DFT results

formula; symmetry; theory; result
MnPd₃Pt₃; R3̄, #148; r²SCAN; Mn-site μ_spin magnitude (incl. SOC) 4.12 Bohr magnetons
CoIrAl₂; Fm3̄m, #225; r²SCAN; Co-site μ_spin magnitude (incl. SOC) 0.90 Bohr magnetons
Cs₃PbF₆; P2₁/c, #14; r²SCAN; Pb-site μ_spin magnitude (incl. SOC) 0.18 Bohr magnetons
Tl₂PaBr₄F₂; C2/m, #12; r2SCAN+rVV10; "Pa-site μ_spin magnitude (incl. SOC) 0.70 Bohr magnetons; total spin moment (SOC included) 0.94 μB per formula unit"